Simulation summary

According to ωB97X-D3(BJ), the reactant complex of the gas-phase protolysis In(CH3)3 + HN(CH3)2 → In(N(CH3)2)(CH3)2 + CH4 (singlet) has a H-C distance (bond that the reaction forms) of 3.36 Å and a H-C Mayer bond order (bond that the reaction forms) of 0.00.
At the ωB97X-D3(BJ) level, the Ga(C2H5)3···CH3C(O)OH reactant complex on the gas-phase protonolysis pathway to Ga(CH3C(O)O)(C2H5)2 + C2H6 (calculated as a singlet) shows a H-C distance (bond that the reaction forms) of 2.04 Å and a H-C Mayer bond order (bond that the reaction forms) of 0.08.